Sr2Au5Cd12 (space group No. 166) was studied in r2SCAN meta-GGA, where its net magnetization equals 0.00 μ_B/atom. Lu3Ga2B3O12 (space group No. 230) was studied in PBE0, where its net magnetization equals 0.00 μ_B/atom. Y2CoCrO6 (space group No. 14) was studied in r2SCAN meta-GGA, where its net magnetization equals 0.30 μ_B/atom. Within r2SCAN meta-GGA, K3CuC4 (space group No. 166) is found to have a net magnetization of 0.00 μ_B/atom. Within r2SCAN meta-GGA, Ni2TiSn (space group P63/mmc) is found to have a net magnetization of 0.00 μ_B/atom. LiSiON (space group No. 33) was studied in r2SCAN meta-GGA, where its net magnetization equals 0.00 μ_B/atom. Mn3Ga2Al (space group Cmmm) was studied in DFT (PBE), where its net magnetization equals 1.23 μ_B/atom. Within r2SCAN+rVV10, Ba3P2S8 (space group No. 15) is found to have a net magnetization of 0.00 μ_B/atom. Within r2SCAN+rVV10, Cs3Rb2Ca2Cl9 (space group I4/mmm) is found to have a net magnetization of 0.00 μ_B/atom. B-Ta2O5 (space group No. 15) was studied in DFT (PBE), where its net magnetization equals 0.00 μ_B/atom. SrZrN2 (space group R-3m) was studied in rev-vdW-DF2, where its net magnetization equals 0.00 μ_B/atom. Within DFT (PBE), KNi2Te3 (space group No. 164) is found to have a net magnetization of 0.00 μ_B/atom. Within HSE06 hybrid DFT, double perovskite Ba2NiMoO6 (space group Fm-3m) is found to have a net magnetization of 0.00 μ_B/atom. Ni6SbN2 (space group No. 162) was studied in r2SCAN+rVV10, where its net magnetization equals 0.00 μ_B/atom. Ti8Pt3B6 (space group Cmmm) was studied in r2SCAN meta-GGA, where its net magnetization equals 0.00 μ_B/atom. Within DFT (PBEsol), AgBiTe2 (space group Pnma) is found to have a net magnetization of 0.00 μ_B/atom.